[DD-RSH-CAM] ordered Sc0.125Al0.875N (#8), W_i defect, an ordered alloy: nearest-neighbor W-N distance (charge state -2) = 2.10 angstrom, nearest-neighbor W-N distance (charge state -3) = 2.14 angstrom